Computed values

## Sn8Pt8MnZr7 (space group F-43m, cubic)
r²SCAN results
ρ: 10.30 g cm⁻³
decomposition energy ΔE_d (compound minus competing phases): 37 meV/atom
atomisation energy per atom: 5.79 eV per atom
electronic density of states at the Fermi level N(E_F): 0.23 per eV per atom

## Be2Si2C3 (space group I-4m2, tetragonal)
r²SCAN results
ρ: 2.99 g cm⁻³
decomposition energy ΔE_d (compound minus competing phases): 173 meV/atom
atomisation energy per atom: 5.80 eV per atom

## α-BaSnP2O8
r²SCAN results
ρ: 4.34 g cm⁻³
decomposition energy ΔE_d (compound minus competing phases): -29 meV/atom
atomisation energy per atom: 5.49 eV per atom
expt.: density 4.369 g/cm³ (single crystal, 298 K, X-ray density, single-crystal X-ray diffraction)

## Ta9Na8N18 (space group P-31m, trigonal)
r²SCAN results
ρ: 7.98 g cm⁻³
decomposition energy ΔE_d (compound minus competing phases): 57 meV/atom
atomisation energy per atom: 5.82 eV per atom
electronic density of states at the Fermi level N(E_F): 0.29 per eV per atom

## Zr2LiO3 (space group P63/mcm, hexagonal)
r²SCAN results
ρ: 6.04 g cm⁻³
atomisation energy per atom: 6.46 eV per atom

## InAlO3 (space group Pnma)
r2SCAN+rVV10 results
ρ: 5.40 g cm⁻³
decomposition energy ΔE_d (compound minus competing phases): 48 meV/atom
atomisation energy per atom: 5.58 eV per atom

## 2H-AlCuO2
r2SCAN+U results
ρ: 5.12 g cm⁻³
decomposition energy ΔE_d (compound minus competing phases): -43 meV/atom
expt.: AlCuO2 (rhombohedral, R-3m): density 5.104 g/cm³ (X-ray)

## Zn4Ag3 (space group P63/m, hexagonal)
r²SCAN results
ρ: 9.04 g cm⁻³
decomposition energy ΔE_d (compound minus competing phases): 18 meV/atom
atomisation energy per atom: 2.10 eV per atom
electronic density of states at the Fermi level N(E_F): 0.26 per eV per atom

## CaLa4ThO14N2 (space group P-1, triclinic)
r²SCAN results
ρ: 5.11 g cm⁻³
atomisation energy per atom: 6.00 eV per atom

## NbCd2SbO7 (space group Ima2, orthorhombic)
r²SCAN results
ρ: 6.59 g cm⁻³
decomposition energy ΔE_d (compound minus competing phases): 0 meV/atom
atomisation energy per atom: 4.75 eV per atom

## Ta4Ti4Sc17C21 (space group P-1, triclinic)
r²SCAN results
ρ: 5.24 g cm⁻³
electronic density of states at the Fermi level N(E_F): 0.203 per eV per atom

## Li4Ni9O11 (space group R-3m)
r2SCAN+U+rVV10 results
ρ: 5.79 g cm⁻³
decomposition energy ΔE_d (compound minus competing phases): 30 meV/atom

## Sn7Fe9 (space group R-3m, rhombohedral)
r²SCAN results
ρ: 8.04 g cm⁻³
decomposition energy ΔE_d (compound minus competing phases): 74 meV/atom
atomisation energy per atom: 3.96 eV per atom
electronic density of states at the Fermi level N(E_F): 0.48 per eV per atom

## Al2Cu9Ba (space group I41/amd, tetragonal)
r²SCAN results
ρ: 7.14 g cm⁻³
decomposition energy ΔE_d (compound minus competing phases): 75 meV/atom
atomisation energy per atom: 3.76 eV per atom
electronic density of states at the Fermi level N(E_F): 0.43 per eV per atom

## KSb4I12Br7Cl24 (space group P1, triclinic)
rev-vdW-DF2 results
ρ: 3.60 g cm⁻³
decomposition energy ΔE_d (compound minus competing phases): 42 meV/atom

## GeSeS (space group P21/c, monoclinic)
r2SCAN+rVV10 results
ρ: 3.95 g cm⁻³
decomposition energy ΔE_d (compound minus competing phases): 7 meV/atom
atomisation energy per atom: 3.62 eV per atom
expt.: GeSeS (β): density 3.6 g/cm³ (after shock compression)

## RuSc3Br4 (space group I41/a, tetragonal)
r2SCAN+rVV10 results
ρ: 4.75 g cm⁻³
decomposition energy ΔE_d (compound minus competing phases): 172 meV/atom
atomisation energy per atom: 4.49 eV per atom
electronic density of states at the Fermi level N(E_F): 0.38 per eV per atom

## HgSr23Si8O40 (space group P2, monoclinic)
r²SCAN results
ρ: 4.90 g cm⁻³
decomposition energy ΔE_d (compound minus competing phases): 21 meV/atom
atomisation energy per atom: 5.82 eV per atom

## Y2Ba2O5 (space group Pnma, orthorhombic)
r²SCAN results
ρ: 5.29 g cm⁻³
decomposition energy ΔE_d (compound minus competing phases): 54 meV/atom
atomisation energy per atom: 6.29 eV per atom

## GaBe2CuTe4 (space group Pmn21, orthorhombic)
r2SCAN+rVV10 results
ρ: 5.59 g cm⁻³
decomposition energy ΔE_d (compound minus competing phases): 21 meV/atom
atomisation energy per atom: 3.49 eV per atom

## WAg3AsSe3 (space group R3m, rhombohedral)
r2SCAN+rVV10 results
ρ: 6.10 g cm⁻³
atomisation energy per atom: 3.68 eV per atom

## ThCr2Si2-type Pd2BaAs2
r²SCAN results
ρ: 7.80 g cm⁻³
decomposition energy ΔE_d (compound minus competing phases): 25 meV/atom
atomisation energy per atom: 4.02 eV per atom
electronic density of states at the Fermi level N(E_F): 0.43 per eV per atom

## Pb6InLa (space group Fm-3m, cubic)
r²SCAN results
ρ: 10.22 g cm⁻³
decomposition energy ΔE_d (compound minus competing phases): 42 meV/atom
atomisation energy per atom: 3.15 eV per atom
electronic density of states at the Fermi level N(E_F): 0.64 per eV per atom

## Mo3FeCoNiSr4Ba2O18 (space group P3, trigonal)
r²SCAN results
ρ: 6.09 g cm⁻³
decomposition energy ΔE_d (compound minus competing phases): 16 meV/atom
atomisation energy per atom: 5.65 eV per atom
electronic density of states at the Fermi level N(E_F): 0.12 per eV per atom